Simulation summary

grain-boundary diffusion of Ru along the Σ11 (113)[1-10] symmetric tilt boundary of fcc Ir | r2SCAN meta-GGA (remark: this method missed its lab check) | migration energy of the substitutional ruthenium–iridium vacancy complex along [1-10] 1.28 eV | migration energy of the substitutional ruthenium–iridium vacancy complex along [33-2] 2.56 eV